| Compound | Space group | System | Method | Remark | Result |
|---|---|---|---|---|---|
| rock-salt ScN | - | ε<sub>biax</sub> = +0.5% in the (001) plane | MACE-MPA-0 (machine-learned potential) | - | strain energy per atom 0.755 meV per atom; ⟨σ<sub>∥</sub>⟩ (tension positive) 2.080 GPa |
| LuGaB<sub>2</sub>O<sub>6</sub> | R-3, rhombohedral | ε<sub>biax</sub> = -1.5% in the (0001) plane | SevenNet-0 (machine-learned potential) | - | strain energy per atom 5.013 meV per atom; ⟨σ<sub>∥</sub>⟩ (tension positive) -5.380 GPa |
| Ir<sub>2</sub>Sn<sub>2</sub>SeS | Pc, monoclinic | ε<sub>biax</sub> = -1.2% in the (010) plane | SevenNet-0 (machine-learned potential) | - | strain energy per atom 2.349 meV per atom; ⟨σ<sub>∥</sub>⟩ (tension positive) -1.607 GPa |
| C<sub>2</sub>H<sub>4</sub>S<sub>2</sub> | Pna2<sub>1</sub>, orthorhombic | shear strain of +0.75% between the [010] and [100] directions | rVV10 | doubtful: the cell may not be fully relaxed | strain energy per atom 0.009 meV per atom |
| Ir<sub>7</sub>RhNi<sub>2</sub> | P3m1, trigonal | +3% strain along the [0001] axis, no transverse cell relaxation | DFT (r2SCAN) | - | strain energy per atom 18.78 meV per atom; uniaxial stress σ (positive in tension) 14.01 GPa |
| CuFeBr<sub>2</sub>I<sub>2</sub> | P1, triclinic | ε<sub>biax</sub> = +2% in the (001) plane | MACE-MPA-0 (machine-learned potential) | - | strain energy per atom 0.558 meV per atom; ⟨σ<sub>∥</sub>⟩ (tension positive) 0.122 GPa |
| TiAl3Cu12 | Fmm2 | -1% uniaxial strain along [100] | EAM (force field) | doubtful: it relaxed to a cell whose proportions differ from the given one's by over 8% | strain energy per atom 0.540 meV per atom; uniaxial stress σ (positive in tension) -1.286 GPa |
| Ca<sub>2</sub>H<sub>3</sub>Br | P-3m1, trigonal | ε_[0001] = -0.8%, uniaxial | PET-OMat-S (machine-learned potential) | - | strain energy per atom 0.280 meV per atom; uniaxial stress σ (positive in tension) -0.695 GPa |
| Na<sub>3</sub>GaI<sub>4</sub> | I4/mmm, tetragonal | ε_[110] = +3%, uniaxial | DFT (r2SCAN) | - | strain energy per atom 1.770 meV per atom; uniaxial stress σ (positive in tension) 0.591 GPa |
| U2Co3Si | P63/mmc | +3.6% biaxial strain in the (0001) plane, other dimensions held | DFT (r2SCAN) | doubtful | strain energy per atom 39.82 meV per atom; ⟨σ<sub>∥</sub>⟩ (tension positive) 11.57 GPa |
| TaRuCo<sub>2</sub> | P4/mmm, tetragonal | ε_[100] = -1.2%, uniaxial | PET-OMAD-S (machine-learned potential) | - | strain energy per atom 1.145 meV per atom; uniaxial stress σ (positive in tension) -2.467 GPa |
| ordered Al<sub>0.5</sub>Ga<sub>0.5</sub> | R-3m, rhombohedral | ε<sub>biax</sub> = -1% in the (0001) plane | MACE-MPA-0 (machine-learned potential) | - | strain energy per atom 0.976 meV per atom; ⟨σ<sub>∥</sub>⟩ (tension positive) -0.947 GPa |
| Ni2PdSn2 | P3m1 | +1.5% biaxial strain in the (0001) plane, other dimensions held | MACE-MPA-0 (machine-learned potential) | - | strain energy per atom 6.975 meV per atom; ⟨σ<sub>∥</sub>⟩ (tension positive) 4.238 GPa |
| Au3AgIn3Sb2 | I-4m2 | -3% biaxial strain in the (110) plane, other dimensions held | PET-OMAD-S (machine-learned potential) | - | strain energy per atom 22.78 meV per atom; ⟨σ<sub>∥</sub>⟩ (tension positive) -5.675 GPa |
| ordered SnS<sub>0.25</sub>Se<sub>0.75</sub> | C2/m, monoclinic | ε_[001] = -1.6%, uniaxial | MS0 | - | strain energy per atom 1.441 meV per atom; uniaxial stress σ (positive in tension) -1.088 GPa |
| Cd<sub>6</sub>S<sub>2</sub>Se<sub>3</sub>Te | Cm, monoclinic | ε<sub>biax</sub> = +1.6% in the (001) plane | DFT (LDA) | - | strain energy per atom 2.677 meV per atom; ⟨σ<sub>∥</sub>⟩ (tension positive) 0.976 GPa |